Relaxed structures from a DFT study of interstitial O near the interface of amorphous HfO2 on amorphous In3GaZn2O8

They can include metastable forms and reference structures, such as a clean host or a free molecule. Learned potentials proposed many of the starting structures, and made any amorphous part.

A periodic cell (Ga10Hf40In30O161Zn20), relaxed in r2SCAN:
261
Lattice="11 0 0 0 11 0 0 0 26.6804" pbc="T T T"
In 1.765 9.271 0.22
O 4.371 5.783 0.297
O 5.161 10.809 0.498
O 3.486 8.251 0.728
Ga 0.821 4.064 0.754
O 10.513 5.377 0.919
In 9.62 1.818 0.957
O 0.478 7.748 1.092
Zn 5.113 1.606 1.223
O 7.03 5.352 1.46
Zn 6.962 7.442 1.511
O 7.466 9.604 1.543
O 8.919 7.332 1.606
In 9.657 9.382 1.792
O 0.595 2.597 1.921
O 0.73 10.175 1.889
In 1.877 0.936 1.995
O 1.963 5.025 1.971
In 4.836 9.454 2.017
In 3.672 6.48 2.1
Zn 5.891 4.068 2.277
Zn 7.277 0.345 2.376
O 3.602 2.109 2.423
In 8.901 5.249 2.361
Ga 0.756 6.433 2.399
O 9.28 0.394 2.493
O 6.488 2.245 2.458
O 9.159 3.185 2.777
O 5.384 7.582 2.793
O 3.124 10.392 2.966
Zn 3.058 3.773 3.286
O 2.138 7.309 3.301
O 4.636 4.974 3.409
O 5.774 10.693 3.567
O 10.54 5.9 3.672
In 1.538 9.212 3.711
Zn 4.216 0.813 3.889
O 10.288 9.076 3.898
Zn 7.743 2.447 3.965
In 0.01 3.378 3.995
O 0.709 1.263 4.267
O 7.924 5.613 4.265
In 9.959 0.116 4.53
In 5.789 6.527 4.655
In 9.259 7.361 4.676
O 1.884 3.922 4.781
O 8.005 0.671 4.928
O 7.292 8.076 4.864
In 6.643 9.913 5.344
O 3.504 1.352 5.526
O 7.058 3.083 5.681
O 9.806 3.64 5.654
O 3.856 6.89 5.678
O 1.858 9.272 5.766
Ga 8.101 4.635 5.873
In 1.541 1.161 6.243
In 2.615 5.25 6.215
O 4.745 9.702 6.346
O 6.321 5.488 6.374
O 10.667 0.034 6.527
Ga 3.366 8.445 6.531
O 9.903 7.933 6.561
Ga 4.261 0.402 6.934
Zn 5.5 3.577 6.884
In 7.635 1.418 6.953
Zn 0.33 9.162 6.985
O 7.477 10.346 7.212
O 5.577 1.563 7.427
O 3.822 4.223 7.508
O 8.824 5.307 7.462
O 1.015 5.528 7.462
In 10.583 3.974 7.679
O 2.724 0.293 7.909
O 0.854 2.255 7.931
Ga 9.143 7.051 7.945
O 9.076 2.317 8.087
Zn 6.361 6.058 8.18
O 2.849 8.083 8.271
In 10.312 0.571 8.572
O 6.332 4.074 8.81
O 7.534 7.555 8.75
O 0.497 9.755 8.863
Zn 1.469 6.718 8.965
In 7.03 9.68 9.106
O 10.418 7.016 9.286
Zn 5.424 1.316 9.443
Zn 2.13 1.935 9.365
In 2.634 9.793 9.525
In 4.308 4.459 9.563
O 4.974 10.379 9.592
O 7.291 1.187 9.716
O 9.057 10.026 9.738
In 8.017 3.348 9.757
O 10.046 4.236 9.803
O 5.27 6.427 9.825
O 3.985 2.439 9.892
O 2.641 5.643 10.233
Ga 10.513 8.793 10.259
O 10.435 1.203 10.524
O 2.312 0.452 10.746
O 1.342 8.017 10.709
Ga 9.8 5.905 10.78
In 7.005 7.063 11.008
In 3.749 7.199 11.094
O 1.652 2.963 11.196
O 8.003 5.258 11.166
O 6.65 9.096 11.178
In 8.539 0.56 11.265
O 9.166 7.659 11.332
In 10.604 3.035 11.599
O 3.547 9.158 11.595
Ga 5.151 10.13 11.569
O 8.492 2.691 11.775
Zn 0.766 0.387 11.858
In 3.557 1.924 11.939
O 4.055 4.081 12.089
In 2.027 4.794 12.113
O 10.804 9.694 12.075
O 5.432 0.897 12.229
O 10.867 5.245 12.181
O 5.383 6.777 12.537
In 1.345 8.354 12.788
Zn 8.051 4.218 12.905
In 9.128 8.796 13.102
O 8.076 10.702 13.061
O 10.807 1.51 13.158
O 2.576 6.596 13.196
Ga 4.979 5.116 13.26
O 2.601 0.999 13.573
O 5.206 9.864 13.675
O 6.397 4.116 13.798
O 10.709 7.514 13.877
O 1.22 3.932 13.961
Zn 5.863 8.054 13.989
O 7.715 7.694 14.059
Hf 6.352 0.439 14.221
Zn 3.379 10.375 14.339
O 9.2 4.601 14.414
Hf 10.975 5.6 14.381
Zn 9.764 0.725 14.682
Hf 1.17 2.035 14.695
O 2.237 8.782 14.675
O 4.31 5.313 14.997
O 5.194 1.953 15.089
O 8.062 0.473 15.407
Hf 3.132 7.004 15.35
O 0.466 10.949 15.379
Zn 8.282 6.734 15.572
O 10.423 2.435 15.677
O 4.89 7.992 15.677
Hf 5.811 3.922 15.771
O 1.484 5.923 15.841
O 2.452 2.401 16.225
O 5.836 10.782 16.172
O 9.994 5.977 16.256
O 3.1 10.743 16.288
O 7.474 2.836 16.387
Hf 9.251 3.885 16.433
O 6.934 5.483 16.383
Hf 1.353 9.756 16.673
Hf 4.326 1.231 16.842
O 7.636 7.977 17.041
Hf 5.805 8.964 17.204
Hf 7.778 0.952 17.33
O 4.645 3.437 17.342
O 2.493 7.852 17.289
O 10.791 8.316 17.376
O 0.127 4.14 17.596
Hf 0.639 6.446 17.659
O 9.472 10.718 17.662
Hf 2.008 3.345 17.907
O 8.62 4.681 18.216
O 5.925 1.302 18.305
O 9.227 2.111 18.261
Hf 7.068 6.051 18.349
Hf 9.032 8.84 18.334
O 5.302 7.423 18.436
O 4.481 9.937 18.523
O 7.216 10.06 18.523
O 1.276 10.699 18.472
O 3.347 1.91 18.668
O 2.179 5.209 18.716
O 0.877 2.165 19.122
Hf 10.469 0.596 19.235
O 5.972 4.845 19.348
Hf 5.224 3.029 19.433
Hf 10.04 3.712 19.439
Hf 3.593 8.189 19.368
O 10.677 5.906 19.508
O 8.341 7.218 19.485
O 1.482 7.75 19.75
O 10.005 9.514 19.995
Hf 5.898 10.744 20.041
Hf 2.485 0.704 20.08
O 6.82 2.446 20.478
Hf 1.532 5.805 20.639
O 3.625 6.604 20.635
O 4.5 1.076 20.721
O 9.807 1.98 20.724
O 8.704 4.532 20.739
O 2.706 9.744 20.737
O 5.071 9.088 20.917
O 0.621 0.215 21.005
O 0.483 4.027 21.038
O 4.269 3.732 21.124
Hf 9.295 6.375 21.138
Hf 0.69 9.111 21.194
O 7.331 10.688 21.386
O 2.279 1.963 21.694
O 0.107 7.001 21.896
Hf 7.477 3.474 21.985
Hf 0.307 2.177 22.086
O 8.031 7.652 22.078
Hf 4.417 5.546 22.192
O 6.426 5.227 22.366
O 2.274 5.673 22.538
Hf 4.129 2.194 22.633
Hf 3.89 9.195 22.597
Hf 8.197 9.57 22.687
O 1.951 8.61 22.83
O 10.214 9.412 22.796
O 4.191 0.094 23.122
O 8.89 5.41 23.086
O 6.163 2.354 23.206
O 8.839 2.659 23.326
O 4.76 7.427 23.251
O 4.062 4.102 23.617
O 0.572 0.697 23.718
O 0.403 3.273 23.821
Hf 7.297 6.61 23.776
Hf 1.322 6.904 23.799
O 7.307 8.634 24.286
O 8.625 10.949 24.254
O 3.141 1.878 24.506
Hf 9.681 4.214 24.571
Hf 7.429 1.731 24.744
Hf 10.488 10.266 24.696
O 6.169 0.07 24.862
O 5.763 5.879 24.948
O 10.947 5.916 24.909
O 3.755 9.274 24.884
O 2.807 6.345 25.051
O 0.593 8.512 25.231
Hf 4.176 0.23 25.255
Hf 1.163 1.902 25.256
Hf 3.717 4.49 25.526
O 8.43 6.227 25.504
O 8 3.527 25.558
Hf 4.529 7.47 25.584
O 5.538 2.154 25.976
Hf 7.279 9.878 26.121
O 10.897 0.541 26.222
O 10.576 3.106 26.209
O 2.136 3.552 26.248
O 9.303 9.133 26.229
Zn 6.877 4.937 26.275
Hf 10.069 7.118 26.366
O 2.455 0.364 26.551
O 5.253 3.5 26.563
O 6.101 8.226 26.587
O 7.979 0.884 26.653

A periodic cell (Ga10Hf40In30O161Zn20, charge -1, net moment 1 μB), relaxed in r2SCAN:
261
Lattice="11 0 0 0 11 0 0 0 26.6804" pbc="T T T"
O 5.301 3.381 0.062
O 4.111 5.883 0.276
In 1.685 9.302 0.335
O 4.915 0.034 0.539
Ga 0.871 4.312 0.576
O 3.484 8.36 0.735
O 10.323 5.497 0.949
In 9.652 1.95 0.952
Zn 4.894 1.835 1.122
O 0.234 7.898 1.209
O 6.984 5.502 1.405
O 7.418 9.71 1.442
Zn 6.915 7.596 1.628
In 9.63 9.422 1.84
O 0.524 2.801 1.888
O 0.706 10.313 1.927
Zn 5.78 4.134 2.031
O 1.881 5.158 1.965
In 3.595 6.601 2.142
In 4.742 9.616 2.056
Zn 7.211 0.51 2.161
In 1.705 1.103 2.286
In 8.788 5.309 2.418
Ga 0.632 6.508 2.43
O 8.72 7.524 2.379
O 9.231 0.466 2.46
O 3.47 2.215 2.483
O 6.324 2.291 2.503
O 9.042 3.234 2.783
O 5.293 7.718 2.823
O 3.065 10.513 3.066
Zn 2.992 3.917 3.281
O 4.61 5.056 3.317
O 2.029 7.425 3.273
O 5.774 10.777 3.538
O 10.516 5.836 3.725
In 1.489 9.311 3.788
Zn 4.275 0.977 3.867
Zn 7.601 2.484 3.956
In 10.932 3.582 3.97
O 10.306 9.228 3.989
O 0.657 1.387 4.255
O 7.832 5.619 4.318
In 9.89 0.251 4.511
In 9.116 7.476 4.557
In 5.729 6.529 4.663
O 1.846 3.978 4.804
O 7.942 0.723 4.949
O 7.152 8.078 5.026
In 6.588 9.971 5.325
O 3.471 1.399 5.519
O 7.008 3.099 5.717
O 9.761 3.66 5.68
O 3.784 6.901 5.664
O 1.831 9.294 5.83
Ga 8.048 4.649 5.899
In 1.51 1.253 6.238
In 2.575 5.266 6.264
O 4.699 9.732 6.344
O 6.226 5.479 6.401
O 10.652 0.107 6.504
O 9.835 7.924 6.493
Ga 3.341 8.457 6.548
Ga 4.21 0.427 6.918
Zn 5.447 3.585 6.902
Zn 0.224 9.191 6.927
In 7.6 1.441 6.971
O 7.441 10.368 7.213
O 5.534 1.567 7.436
O 3.763 4.204 7.546
O 8.749 5.305 7.507
O 0.973 5.553 7.497
In 10.538 3.998 7.688
O 2.685 0.338 7.915
O 0.829 2.298 7.946
Ga 9.111 7.064 7.907
O 9.051 2.325 8.109
Zn 6.348 6.063 8.188
O 2.875 8.075 8.3
In 10.302 0.588 8.563
O 6.306 4.068 8.834
O 7.514 7.565 8.755
O 0.462 9.751 8.827
Zn 1.451 6.739 8.986
In 7.002 9.679 9.095
O 10.374 7.029 9.269
Zn 5.398 1.3 9.436
Zn 2.122 1.941 9.361
In 2.605 9.798 9.504
In 4.298 4.454 9.585
O 4.939 10.37 9.606
O 7.263 1.19 9.727
O 9.034 10.028 9.736
In 7.997 3.353 9.772
O 10.034 4.235 9.816
O 5.268 6.421 9.841
O 3.973 2.432 9.905
O 2.637 5.652 10.245
Ga 10.488 8.794 10.24
O 10.424 1.197 10.524
O 2.299 0.441 10.742
O 1.313 8.025 10.688
Ga 9.793 5.905 10.775
In 7.009 7.062 11.003
In 3.761 7.198 11.102
O 1.647 2.954 11.198
O 7.998 5.253 11.179
O 6.626 9.088 11.17
In 8.523 0.553 11.258
O 9.158 7.655 11.34
In 10.599 3.027 11.604
O 3.52 9.147 11.627
Ga 5.13 10.12 11.574
O 8.489 2.682 11.783
Zn 0.755 0.377 11.85
In 3.556 1.911 11.939
O 4.059 4.071 12.091
In 2.028 4.785 12.11
O 10.802 9.685 12.074
O 5.426 0.879 12.243
O 10.868 5.242 12.178
O 5.396 6.758 12.549
In 1.36 8.352 12.774
Zn 8.057 4.212 12.914
O 8.071 10.681 13.049
In 9.145 8.786 13.112
O 10.819 1.494 13.161
O 2.581 6.582 13.184
Ga 4.992 5.093 13.267
O 2.615 0.982 13.571
O 5.222 9.839 13.682
O 6.402 4.083 13.804
O 10.731 7.506 13.88
O 1.231 3.912 13.957
Zn 5.885 8.033 13.994
O 7.739 7.686 14.08
Hf 6.376 0.406 14.227
Zn 3.397 10.36 14.334
O 9.221 4.581 14.412
Hf 10.995 5.589 14.381
Zn 9.8 0.689 14.692
Hf 1.194 2.017 14.696
O 2.262 8.763 14.663
O 4.327 5.283 15.004
O 5.223 1.916 15.104
Hf 3.152 6.982 15.342
O 8.098 0.423 15.406
O 0.505 10.919 15.381
Zn 8.315 6.701 15.575
O 10.445 2.4 15.671
O 4.919 7.959 15.682
Hf 5.829 3.883 15.785
O 1.51 5.89 15.827
O 2.48 2.352 16.225
O 5.878 10.743 16.182
O 10.028 5.942 16.258
O 3.144 10.706 16.285
O 7.505 2.798 16.379
Hf 9.283 3.852 16.429
O 6.969 5.441 16.376
Hf 1.402 9.709 16.666
Hf 4.37 1.186 16.863
O 7.671 7.928 17.057
O 2.517 7.805 17.248
Hf 5.835 8.922 17.209
Hf 7.822 0.912 17.33
O 4.648 3.399 17.348
O 10.83 8.272 17.376
O 0.186 4.095 17.589
Hf 0.703 6.413 17.665
O 9.518 10.665 17.665
Hf 2.069 3.299 17.91
O 9.274 2.061 18.242
O 8.663 4.634 18.21
O 5.98 1.275 18.322
Hf 7.118 6.003 18.343
Hf 9.082 8.79 18.341
O 5.337 7.365 18.437
O 4.519 9.895 18.521
O 7.264 10.017 18.516
O 1.342 10.632 18.471
O 3.396 1.854 18.679
O 2.258 5.168 18.723
O 0.935 2.102 19.101
Hf 10.539 0.531 19.227
O 6.01 4.798 19.314
Hf 10.086 3.641 19.427
Hf 3.678 8.117 19.421
Hf 5.238 3.01 19.484
O 10.725 5.844 19.492
O 8.392 7.162 19.489
O 1.554 7.686 19.706
O 10.061 9.446 20.009
Hf 5.967 10.711 20.031
Hf 2.557 0.621 20.082
O 6.844 2.449 20.513
Hf 1.567 5.74 20.637
O 4.566 1.023 20.719
O 9.882 1.884 20.691
O 8.754 4.462 20.727
O 2.78 9.666 20.748
O 3.652 6.635 20.828
O 5.163 9.033 20.857
O 0.699 0.138 20.997
O 0.512 3.943 21.002
Hf 9.346 6.316 21.128
O 4.322 3.704 21.194
Hf 0.777 9.015 21.201
O 7.399 10.66 21.382
O 2.356 1.882 21.7
O 0.153 6.974 21.836
Hf 7.473 3.516 22.008
Hf 0.383 2.091 22.059
O 8.124 7.618 22.073
O 6.366 5.191 22.395
O 2.169 5.436 22.523
Hf 4.351 5.545 22.475
Hf 4.21 2.116 22.642
Hf 4.028 9.067 22.573
Hf 8.327 9.527 22.632
O 2.089 8.424 22.794
O 10.333 9.408 22.81
O 8.767 5.303 23.056
O 4.273 10.965 23.087
O 8.937 2.575 23.23
O 5.183 7.446 23.201
O 6.252 2.298 23.259
O 0.684 0.657 23.721
O 4.163 3.921 23.697
O 0.5 3.203 23.783
Hf 7.241 6.639 23.758
Hf 1.508 6.774 23.866
O 7.412 8.683 24.241
O 8.695 10.911 24.259
Hf 9.755 4.098 24.424
O 10.738 5.964 24.47
O 3.338 6.226 24.498
O 3.295 1.774 24.55
Hf 7.583 1.656 24.671
Hf 10.605 10.269 24.704
O 3.819 9.109 24.8
O 6.18 0.169 24.993
O 5.842 5.782 25.064
Hf 4.132 0.041 25.231
O 0.679 8.53 25.219
Hf 1.258 1.886 25.297
O 8.076 3.483 25.457
O 8.459 6.362 25.516
Hf 3.947 4.332 25.64
Hf 4.594 7.42 25.675
O 1.184 6.036 25.975
Hf 7.41 9.858 26.046
O 10.812 0.67 26.183
O 10.663 3.256 26.154
Hf 10.245 7.057 26.202
O 2.323 0.198 26.297
O 2.281 3.445 26.32
Zn 7.113 4.929 26.272
O 9.383 9.106 26.265
O 6.19 8.256 26.527
O 7.973 0.988 26.653

A periodic cell (Ga10Hf40In30O161Zn20, charge -1, net moment 1 μB), relaxed in r2SCAN:
261
Lattice="11 0 0 0 11 0 0 0 26.6804" pbc="T T T"
O 7.887 0.961 0.073
In 1.757 9.121 0.245
O 4.301 5.603 0.364
O 5.013 0.006 0.529
Ga 0.896 4.11 0.72
O 10.491 5.46 0.87
O 3.617 8.354 0.883
In 9.645 1.885 0.952
Zn 5.155 1.877 1.051
O 0.242 7.844 1.158
O 7.027 5.387 1.471
O 7.269 9.643 1.52
Zn 6.918 7.501 1.595
In 9.662 9.396 1.819
In 1.928 0.953 1.9
O 0.619 2.629 1.902
O 0.775 10.209 1.862
O 1.931 5.09 1.968
In 3.672 6.524 2.137
In 4.899 9.576 2.076
Zn 7.253 0.464 2.225
O 8.769 7.461 2.247
O 3.607 2.198 2.344
In 8.902 5.266 2.371
Ga 0.696 6.472 2.388
O 9.252 0.397 2.461
O 6.438 2.341 2.502
Zn 5.945 4.184 2.476
O 9.156 3.194 2.761
O 5.362 7.631 2.88
O 3.145 10.499 3.012
O 2.077 7.386 3.237
Zn 3.021 3.81 3.255
O 4.588 5.029 3.487
O 5.814 10.821 3.59
O 10.562 5.81 3.682
In 1.565 9.3 3.724
Zn 4.253 0.97 3.837
O 10.351 9.169 3.943
Zn 7.748 2.445 3.976
In 0.01 3.454 3.992
O 0.686 1.344 4.287
O 7.87 5.59 4.271
In 9.966 0.183 4.514
In 9.18 7.431 4.515
In 5.758 6.579 4.723
O 1.896 3.948 4.788
O 8.028 0.712 4.957
O 7.244 8.089 5.014
In 6.641 9.97 5.338
O 3.505 1.403 5.509
O 7.045 3.095 5.691
O 9.79 3.65 5.663
O 3.813 6.918 5.701
O 1.86 9.306 5.791
Ga 8.088 4.65 5.876
In 1.538 1.205 6.233
In 2.61 5.258 6.23
O 4.74 9.726 6.35
O 6.285 5.482 6.4
O 10.665 0.061 6.53
O 9.886 7.894 6.468
Ga 3.354 8.478 6.556
Ga 4.252 0.433 6.9
Zn 5.483 3.585 6.883
Zn 0.264 9.167 6.923
In 7.637 1.446 6.966
O 7.473 10.376 7.222
O 5.571 1.575 7.431
O 3.803 4.214 7.524
O 8.787 5.299 7.491
O 1.012 5.534 7.481
In 10.569 3.987 7.678
O 2.727 0.329 7.902
O 0.851 2.278 7.938
Ga 9.138 7.063 7.886
O 9.079 2.328 8.111
Zn 6.388 6.054 8.194
O 2.878 8.089 8.306
In 10.324 0.577 8.568
O 7.543 7.569 8.744
O 6.327 4.07 8.829
O 0.49 9.741 8.836
Zn 1.46 6.733 8.969
In 7.025 9.684 9.1
O 10.394 7.029 9.258
Zn 5.416 1.313 9.432
Zn 2.135 1.953 9.358
In 2.625 9.818 9.504
In 4.311 4.46 9.566
O 4.963 10.381 9.604
O 7.281 1.195 9.729
O 9.055 10.031 9.743
In 8.017 3.354 9.766
O 10.053 4.241 9.811
O 5.281 6.428 9.826
O 3.986 2.442 9.903
O 2.648 5.65 10.237
Ga 10.507 8.791 10.242
O 10.438 1.204 10.525
O 2.305 0.458 10.741
O 1.318 8.001 10.708
Ga 9.805 5.912 10.767
In 7.014 7.067 11.004
In 3.757 7.216 11.062
O 1.654 2.968 11.199
O 8.008 5.262 11.17
O 6.639 9.094 11.174
In 8.54 0.562 11.262
O 9.17 7.661 11.332
In 10.608 3.037 11.602
O 3.527 9.159 11.604
Ga 5.14 10.13 11.568
O 8.498 2.693 11.782
Zn 0.764 0.386 11.86
In 3.555 1.925 11.943
O 4.052 4.079 12.1
In 2.029 4.801 12.113
O 10.809 9.692 12.078
O 5.426 0.892 12.24
O 10.868 5.252 12.181
O 5.376 6.774 12.531
In 1.348 8.346 12.785
Zn 8.059 4.224 12.908
In 9.136 8.794 13.103
O 8.074 10.696 13.054
O 10.809 1.508 13.162
O 2.564 6.587 13.215
Ga 4.981 5.116 13.263
O 2.6 0.996 13.575
O 5.204 9.853 13.671
O 6.401 4.115 13.794
O 10.71 7.513 13.888
O 1.217 3.924 13.961
Zn 5.865 8.046 13.979
O 7.719 7.691 14.057
Hf 6.357 0.421 14.222
Zn 3.38 10.369 14.337
O 9.206 4.598 14.42
Hf 10.98 5.596 14.387
Zn 9.769 0.717 14.683
Hf 1.173 2.031 14.704
O 2.24 8.774 14.68
O 4.318 5.3 15.004
O 5.206 1.939 15.086
O 8.071 0.443 15.409
Hf 3.132 6.988 15.352
O 0.472 10.941 15.38
Zn 8.292 6.72 15.564
O 10.421 2.425 15.68
O 4.896 7.975 15.668
Hf 5.825 3.904 15.769
O 1.485 5.909 15.848
O 2.451 2.397 16.235
O 5.836 10.76 16.167
O 9.999 5.959 16.269
O 3.104 10.739 16.283
O 7.488 2.812 16.385
Hf 9.256 3.877 16.448
O 6.962 5.454 16.38
Hf 1.363 9.736 16.664
Hf 4.341 1.216 16.844
O 7.647 7.948 17.043
Hf 5.811 8.937 17.197
Hf 7.798 0.93 17.334
O 4.662 3.408 17.336
O 2.506 7.834 17.284
O 10.802 8.296 17.367
O 0.13 4.112 17.611
Hf 0.647 6.425 17.675
O 9.49 10.693 17.666
Hf 2.014 3.32 17.931
O 8.618 4.652 18.239
O 5.95 1.276 18.307
O 9.235 2.081 18.279
Hf 7.08 6.037 18.349
Hf 9.052 8.814 18.338
O 5.309 7.394 18.422
O 4.483 9.906 18.516
O 7.23 10.029 18.503
O 1.301 10.671 18.463
O 3.365 1.878 18.668
O 2.186 5.195 18.717
O 0.892 2.125 19.128
Hf 10.49 0.56 19.246
O 5.973 4.83 19.323
Hf 5.248 3.011 19.436
Hf 3.596 8.145 19.371
Hf 10.039 3.687 19.462
O 10.663 5.881 19.512
O 8.34 7.205 19.503
O 1.481 7.728 19.729
O 10.044 9.484 19.985
Hf 5.914 10.693 20.021
Hf 2.518 0.632 20.062
O 6.837 2.466 20.5
Hf 1.506 5.798 20.643
O 4.535 1.022 20.704
O 9.836 1.935 20.741
O 3.624 6.592 20.67
O 2.732 9.681 20.744
O 8.742 4.511 20.791
O 5.115 9.037 20.897
O 0.662 0.173 21.001
O 0.507 3.984 21.019
O 4.277 3.685 21.107
Hf 9.275 6.384 21.182
Hf 0.705 9.062 21.233
O 7.354 10.694 21.352
O 2.327 1.9 21.679
O 0.082 7.03 21.877
Hf 7.473 3.486 22.023
Hf 0.371 2.127 22.06
O 8.014 7.668 22.104
Hf 4.363 5.47 22.238
O 6.389 5.197 22.362
O 2.222 5.612 22.503
Hf 4.177 2.093 22.611
Hf 3.972 9.092 22.604
Hf 8.188 9.596 22.689
O 2.025 8.52 22.847
O 10.188 9.505 22.776
O 4.203 0.003 23.098
O 8.798 5.412 23.147
O 6.184 2.33 23.244
O 4.943 7.333 23.234
O 8.811 2.656 23.382
O 4.101 3.946 23.577
O 0.611 0.679 23.729
O 0.447 3.232 23.787
Hf 7.164 6.647 23.785
Hf 1.485 6.859 23.94
O 7.256 8.691 24.27
O 8.548 10.982 24.308
O 3.236 1.82 24.545
Hf 9.744 4.173 24.517
O 3.155 5.865 24.68
Hf 10.427 10.344 24.712
O 10.947 5.896 24.828
O 3.907 9.159 24.835
Hf 7.379 1.811 24.852
O 6.12 0.179 24.96
O 5.779 5.696 25.032
O 0.348 8.554 25.145
Hf 4.127 0.089 25.266
Hf 1.208 1.908 25.265
O 8.384 6.396 25.547
Hf 4.055 4.119 25.573
O 8.17 3.549 25.671
Hf 4.417 7.306 25.708
O 2.264 7.258 25.818
O 5.545 2.859 26.106
Hf 7.22 9.846 26.106
O 10.815 0.65 26.21
O 10.697 3.187 26.189
Hf 10.108 7.138 26.217
O 2.282 3.463 26.311
Zn 7.016 4.943 26.313
O 9.21 9.157 26.335
O 2.35 0.227 26.44
O 6.095 8.14 26.543
